First-principles data

1. α-Al2O3 [R-3c, No. 167], v_Al-C_Al associate, charge +3, spin 5/2, about C1 symmetry, nucleus: Al with 6 O at 1.91 to 1.93 Å, part of the defect, 3.69 Å from the atom with the most spin: r2SCAN on HSE06 geometries (remark: the isotropic part lacks core polarization) isotropic ²⁷Al hyperfine coupling a -0.50 MHz, axial ²⁷Al hyperfine coupling b (A∥ = a + 2b) 0.18 MHz